Computed values

Fe5Ni3Ir3Ga intermetallic (C2, no. 5) | DFT-HSE06 (remark: doubtful: it includes the strain energy of another functional's geometry) | formation energy: -0.21 eV/atom